Computed values

Calculations on AgCuN2Ti4Zr2 (I4/mmm) with hybrid DFT (HSE06) (remark: doubtful: the cell and its end members may not have kept one structure) yield an energy relative to the composition-weighted average of ZrTi2AgN and ZrTi2CuN in their P4/mmm forms of 3.747 meV/atom.